Task: estimate the r2SCAN+D3(BJ)-ATM result for Ba2Zn2O2SeTe (11-20) (P3m1, #156) (film 6.3 angstroms in thickness).
Answer: ionization energy 4.51 eV

Q: What does DFT (LDA) give for Vac_N⁰ in HgC4N2H4Br2 (C2/m, #12) (26-site supercell, all Δμ = 0 relative to the elemental phases) (remark: doubtful: it includes the strain energy of another functional's geometry)?
A: The defect formation energy is 2.01 eV.

Q: What does r2SCAN+rVV10 give for the (010) surface of GaAlS2Se (Cm) (7.5 Å film)?
A: The ionization energy is 6.28 eV.

Q: What does DFT (r2SCAN) give for Vac_C⁰ (site 6 of 8) in W3Si5C8 (Pm, #6) (supercell of 64 atoms)?
A: The density of states within about 0.4 eV of the Fermi level is 0.274 states/eV per atom.

Task: estimate the hybrid DFT (HSE06) result for S_O in CaIrO3 (P6322, #182) (sublattice concentration 1/18).
Answer: density of states within about 0.4 eV of the Fermi level 0.318 states/eV per atom

Task: estimate the DFT (r2SCAN) result for the (001) surface of CeTeCl (P4/nmm) (8.1 Å film).
Answer: work function 5.46 eV

Q: What does DFT (LDA) give for Bi_Cu in orthorhombic Cu2GeSe3 (sublattice concentration 1/10) (remark: doubtful: the average over energy may be far from the value at the Fermi level itself, and can even change the other way)?
A: The density of states within about 0.4 eV of the Fermi level is 0.239 states/eV per atom.

Task: estimate the DFT (r2SCAN) result for Hg_Zn (site 3 of 3) in SrCa2Zn9 (C2/m, #12) (sublattice concentration 1/27).
Answer: density of states within about 0.4 eV of the Fermi level 0.391 states/eV per atom

Q: What does hybrid DFT (HSE06) give for Vac_Al⁰ in ZnAl2Se4 (P-42m, #111) (56-site supercell, all Δμ = 0 relative to the elemental phases) (remark: doubtful: it includes the strain energy of another functional's geometry)?
A: The defect formation energy is 4.57 eV.

Q: What does hybrid DFT (HSE06) give for Mn5FeCo6 (010) (Cmmm, #65) (film 17.9 angstroms in thickness)?
A: The calculated band gap is 0.00 eV.

Q: What does hybrid DFT (HSE06) give for In_Sn (next to 2 Ge and 2 Si) in SnGe4Si (P1, #1) (sublattice concentration 1/4)?
A: The substitution energy is 0.63 eV.

Task: estimate the HISS result for ordered In0.2Ga0.8P0.4As0.6 (100) (I-4m2, #119) (film 8.0 angstroms in thickness) (remark: doubtful: it includes the strain energy of another functional's geometry).
Answer: surface energy 0.78 J/m2